monoclinic HfO2 [P21/c], interstitial Ru, charge +1, spin 1/2, about Ci symmetry, nucleus: Hf with 7 O at 2.03 to 2.28 Å, 3.3 Å from the atom with the most spin, mean of 2 alike
functional: DD-PBE0 on HSE06 geometries
remark: hardly checked against measurements for such a metal; the isotropic part lacks core polarization
isotropic ¹⁷⁷Hf hyperfine coupling a: -1.11 MHz
axial ¹⁷⁷Hf hyperfine coupling b (A∥ = a + 2b): -0.07 MHz